According to r²SCAN+D4, a (0 1 0)-oriented AgCdAlTe3 surface (space group Cm) (thickness t = 8.9 Å) has an ionization potential (IP) of 5.50 eV. According to vdW-DF3-opt1, a (1 1 0)-oriented In2AlP3 surface (space group Cmc2_1) (thickness t = 11.9 Å) has an ionization potential (IP) of 5.53 eV. According to GAM, a (11-20)-oriented GaAl3N2P2 surface (space group P3m1) (thickness t = 5.2 Å) has an ionization potential (IP) of 5.38 eV. At the HSE06@PBE level, the (100) surface of matlockite-type BaFI (space group P4/nmm) (9.2 Å film) shows an ionization potential (IP) of 5.84 eV.